DFT results

orthorhombic GaAlSeS₂ (space group Imm2, orthorhombic) | HSE06+D3 | magnetization M 0.00 μB per atom
KSb(PO4)2 (space group R-3) | r²SCAN with independent particles and HSE06's gap, at long wavelengths | Δn(ω→0) in the IPA 0.048 | long-wavelength refractive index (IPA) 1.62
rocksalt HgPo | linear response in PBEsol | electron-phonon coupling strength 1.25
monoclinic NaPb₂SbS₄ (space group Cm, monoclinic) | r²SCAN+rVV10 | formation enthalpy -0.73 eV atom⁻¹